compound, case, method, remark, result
a free-standing (001) film of 6 cation layers cut from tetragonal (P42/nmc) ZrO2, "indexed on a 3.6 × 3.6 × 5.2 Å cell, with 1 × (O added as a peroxide) on each face per 26 Å² cell", one-shot HSE06 on r²SCAN+rVV10 orbitals and geometries, not checked against measurements, "E_surf (mean of both faces, relative to the crystal and free O2 at 0 K) 1.41 J m⁻²; excess energy over the bulk monoclinic (P21/c) polymorph and free O₂ molecules at 0 K 474.9 meV per cation; polymorph energy of the bulk from which the slab was cut, measured from the monoclinic (P21/c) bulk 96.6 meV per cation; E_ads per O bound as peroxide (vs. bare film + O₂, negative if favorable) 0.222 eV; ionisation energy change ΔIE from the bare film (bulk band-edge reference, two-face average) 0.08 eV"
a free-standing (100) film of 6 cation layers cut from monoclinic (P21/c) HfO2, with 2 × (O replaced by 2 F) on each face per 27 Å² cell, PBEsol on r²SCAN+rVV10 geometries, not checked against measurements, "E_surf (mean of both faces, relative to the crystal and free HF and H2O at 0 K) -0.74 J m⁻²; excess energy over the bulk monoclinic (P21/c) polymorph and free HF and H₂O molecules at 0 K -208.5 meV per cation; reaction energy ΔEr of the pristine film with HF, releasing H₂O, per O replaced by 2 F (negative if favourable) -2.166 eV; absolute electrostatic potential energy difference between the vacuum regions on either side of the slab 0.00 eV"